Crystal  Case  Functional  Remark  Relative ideal tensile strength change compared with the pristine crystal tensioned along the same axis in its primitive cell [%]
the (10-11)[1-210] symmetric tilt grain boundary in hcp Ru  pulled along its normal at 0 K with the lateral lattice held, 28-site bicrystal 2.7 Å across at its narrowest with boundaries 14 Å apart  DFT (r2SCAN)  not checked against measurements  -14.9